Computed values

Calculations on Ba2Zn3Si4 in #12 with DFT (r2SCAN) yield a stiffness coefficient c46 of -3.2 GPa.

Calculations on VInSn4 in #124 with DFT (r2SCAN) yield a stiffness coefficient c11 of 102 GPa and a stiffness coefficient c12 of 15.3 GPa.

With r²SCAN+rVV10, we obtain for BaTeSe3 in P21/c a stiffness coefficient c15 of 0.9 GPa and a stiffness coefficient c35 of -0.3 GPa.

Calculations on Li2IrO3 (lithium iridate) in #15 with DFT (r2SCAN) yield a stiffness coefficient c44 of 88.4 GPa, a stiffness coefficient c55 of 70.2 GPa, a stiffness coefficient c66 of 85.1 GPa, a stiffness coefficient c15 of -16.6 GPa, a stiffness coefficient c25 of 11.6 GPa and a stiffness coefficient c35 of -23.1 GPa.

With DFT (r2SCAN), we obtain for brannerite-type copper(II) metavanadate in #12 (remark: elastically unstable) a stiffness coefficient c44 of -50.9 GPa.

With DFT (r2SCAN), we obtain for TaNb2V in #123 a stiffness coefficient c66 of 22.6 GPa.

With DFT (r2SCAN), we obtain for CaHf2Ir3 in P4/mmm a stiffness coefficient c11 of 188 GPa, a stiffness coefficient c12 of 109 GPa, a stiffness coefficient c13 of 118 GPa, a stiffness coefficient c33 of 208 GPa, a stiffness coefficient c44 of 62.0 GPa and a stiffness coefficient c66 of 74.0 GPa.

With DFT (r2SCAN), we obtain for RhGa2Ge in #63 a stiffness coefficient c66 of 15.6 GPa.